DFT results

1. Cl₃FRb₂V [Immm]: DFT-HSE06 (remark: not the ground state) lattice constant a 4.228 Å, lattice constant b 5.100 Å, lattice constant c 16.70 Å, density 3.203 g/cm³, mean distance to the nearest neighbour 2.616 Å, shortest distance from F to its first shell of neighbours 2.114 Å